Simulation summary

We ran r²SCAN on orthorhombic BaLaGa₃O₇ in Cmm2, no. 35 and found that its binding energy of a hydrogen-like donor is 57.63 meV, its orbital radius of a hydrogen-like donor is 10.9 Å and its static permittivity that screens a point charge is 11.6.
When interstitial N (Nᵢ) in orthorhombic Y₂ScTiGe₂ in Cmcm, no. 63 is calculated with r²SCAN, the binding energy of one added N atom is 3.96 eV, the volume that one added N atom takes up is 1.7 Å³ and the change of the cell's net moment with one N atom added is -1.5 μB.
We ran r²SCAN on monoclinic Tm₂O₂Te in C2/c, no. 15 (remark: 4f moments left out) and found that its magnetic moment is 0.00 μB per atom.
We ran the study of a defect in DD-RSH-CAM (with r2SCAN's lattice and size correction) on interstitial H (Hᵢ) in cubic BeTe in F4̄3m, no. 216 and found that its defect's donor level by DD-RSH-CAM, below the conduction-band bottom is 1.90 eV, its defect's acceptor level by DD-RSH-CAM, above the valence-band top is 1.04 eV, its defect's deepest level by DD-RSH-CAM, from the nearer band edge is 1.04 eV and its formation energy of interstitial H⁺ at the valence-band top, from H2 gas, by DD-RSH-CAM is 1.38 eV.